r2SCAN+rVV10//rev-vdW-DF2 predicts that the elementary step RhF₆* → RhF₅* + F* on the I-precovered (7.6 per nm²) Si-terminated RhSi(011) surface of MnP type, axes b < a < c (1.58 nm² cell) (remark: the same calculation in rev-vdW-DF2 missed its lab check on clean surfaces' barriers; the layer rearranges into a higher form than its reference, and a lower one may exist) has an activation barrier relative to the adsorbed reactant of 0.27 eV and a coverage-induced shift of the transition-state energy from its clean-surface value, both relative to the gas phase of 2.25 eV.

RPBE//rev-vdW-DF2 predicts that the elementary step Ir(acac)(CO)₂(ads) → Ir(acac)(CO)(ads) + CO(ads) on NH-precovered Ir(111) (3.7 NH/nm²) (1.61 nm² cell, acac: acetylacetonate) (remark: the layer has a lower arrangement that the search missed; the search may have missed a lower arrangement of the layer) has an activation barrier relative to the adsorbed reactant of 0.50 eV, a saddle-point energy with respect to the gaseous reactant of 0.09 eV and a coverage-induced shift of the transition-state energy from its clean-surface value, both relative to the gas phase of 0.26 eV.

RPBE//rev-vdW-DF2 gives the reaction SiH3N(CH3)2* → SiH2N(CH3)2* + H* on Ni-terminated δ-Ni2Si(100) (axes b < a < c) precovered with 5.7 Cl per nm² (1.05 nm² cell) (remark: the layer rearranges into a higher form than its reference, and a lower one may exist; it may split as it lands; the top lies below the separated reactants or products) an activation barrier relative to the adsorbed reactant of -0.01 eV.

RPBE//rev-vdW-DF2 gives the AlHBr₂* → AlHBr* + Br* step on Al-terminated D0₂₃-ZrAl₃(110) an activation barrier relative to the adsorbed reactant of 0.22 eV and a saddle-point energy with respect to the gaseous reactant of -1.41 eV.

rev-vdW-DF2 predicts that the reaction Sc(Me-amd)Cp2* → Sc(CH3NC(CH3)NCH2)Cp2* + H* on Al/Sc-terminated Al3Sc(111) precovered with 2.5 CH3CH(CH2)CH3 per nm² (2.03 nm² cell, Me-amd: N,N'-dimethylacetamidinate) (remark: this method missed its lab check on clean surfaces' barriers) has an activation barrier relative to the adsorbed reactant of 1.38 eV and a coverage-induced shift of the transition-state energy from its clean-surface value, both relative to the gas phase of 0.00 eV.

optB88-vdW//rev-vdW-DF2 gives the reaction NH3* → NH2* + H* on Mo(321) precovered with 10.8 F per nm² (1.11 nm² cell) (remark: the same calculation in rev-vdW-DF2 missed its lab check on clean surfaces' barriers) an activation barrier relative to the adsorbed reactant of 1.11 eV, an ETS − E(separately adsorbed products) of 1.21 eV and a coverage-induced shift of the transition-state energy from its clean-surface value, both relative to the gas phase of 0.76 eV.

RPBE//rev-vdW-DF2 predicts that the reaction Ru(CH2CHCH2)2(cod)* → Ru(cyclo[CCH2CH2CHCHCH2CH2CH])(CH2CHCH2)2* + H* on Ru(0001) precovered with 7.5 O per nm² (1.59 nm² cell, cod: 1,5-cyclooctadiene) (remark: the barrier may be too high, as the path starts above the reactants' lowest state; the reactant is unbound in this method, so this means little) has an activation barrier relative to the adsorbed reactant of 1.96 eV.

rev-vdW-DF2 gives the loss of one Cl atom from adsorbed RhCl(PF₃) to the Rh(100) surface, leaving Rh(PF₃)* and Cl* (remark: this method missed its lab check) an activation barrier relative to the adsorbed reactant of 0.09 eV.

optB88-vdW//rev-vdW-DF2 predicts that the reaction CH3NCH* → CH3N* + CH* on Al-terminated NiAl(100) (remark: the same calculation in rev-vdW-DF2 missed its lab check) has an activation barrier relative to the adsorbed reactant of 1.12 eV.

rev-vdW-DF2 gives the reaction SiH2Cl2* → SiHCl2* + H* on Si-terminated tetragonal WSi2(112) precovered with 14.5 F per nm² (1.24 nm² cell) (remark: this method missed its lab check on clean surfaces' barriers; the surface itself rearranges; the layer rearranges into a lower form than its reference; the layer has a lower arrangement that the search missed; counts from the reactant's rearranged layer; may include a further rebuilding of the surface) an activation barrier relative to the adsorbed reactant of 1.35 eV.

RPBE//rev-vdW-DF2 gives the elementary step CoCl₂* → CoCl* + Cl* on CoSi₂(111) (Si termination) with CH₃ pre-adsorbed at 5.4 per nm² (1.12 nm² cell) (remark: the surface itself rearranges; the layer rearranges into a lower form than its reference; the saddle has no imaginary mode on a rigid slab) an activation barrier relative to the adsorbed reactant of 0.63 eV and an ETS − E(separately adsorbed products) of 1.05 eV.

rev-vdW-DF2 gives the elementary step SiH₃CH₃* → SiH₂CH₃* + H* on NiSi₂(111) (Si termination) with PF₃ pre-adsorbed at 1.7 per nm² (1.15 nm² cell) (remark: this method missed its lab check on clean surfaces' barriers) an activation barrier relative to the adsorbed reactant of 0.81 eV, a saddle-point energy with respect to the gaseous reactant of 0.48 eV and a coverage-induced shift of the transition-state energy from its clean-surface value, both relative to the gas phase of 0.03 eV.

RPBE//rev-vdW-DF2 predicts that the reaction Si2H6* → 2 SiH3* on Ni/Si-terminated NiSi(111) precovered with 1.7 CH2CHCH2 per nm² (1.16 nm² cell) (remark: an adsorbed state may be short-lived; it may split as it lands; the saddle has no imaginary mode on a rigid slab; the surface itself rearranges; an earlier saddle may be higher; the reactant is unbound in this method, so this means little) has an activation barrier relative to the adsorbed reactant of 0.41 eV.

optB88-vdW//rev-vdW-DF2 predicts that the dissociation of adsorbed SiBr₂CH₃ into adsorbed CH₃ and SiBr₂ on the Si-terminated Mo₅Si₃(110) surface (remark: the same calculation in rev-vdW-DF2 missed its lab check) has an activation barrier relative to the adsorbed reactant of 1.26 eV.

r2SCAN+rVV10//rev-vdW-DF2 predicts that the TiSi₂(111) surface reaction SiH₂I₂* → SiHI₂* + H* (C54 structure, Si-terminated slab, 15.4 at./nm² of preadsorbed F) (1.36 nm² cell) (remark: the same calculation in rev-vdW-DF2 missed its lab check on clean surfaces' barriers; the surface itself rearranges; the layer rearranges into a lower form than its reference; the layer has a lower arrangement that the search missed; counts from the reactant's rearranged layer; the top may be too high, as its layer is in a higher form than the reactant's; may include a further rebuilding of the surface) has an activation barrier relative to the adsorbed reactant of 1.28 eV.

rev-vdW-DF2 predicts that the surface reaction SiH₂Cl₂_ad → SiH₂Cl_ad + Cl_ad on Si-terminated TaSi₂(101̄2) in the presence of 6.5 coadsorbed I per nm² (1.53 nm² cell) (remark: this method missed its lab check on clean surfaces' barriers; the surface itself rearranges; an adsorbed state may be short-lived; it may split as it lands; the layer rearranges into a higher form than its reference, and a lower one may exist; the search may have missed a lower arrangement of the layer) has an activation barrier relative to the adsorbed reactant of 1.96 eV.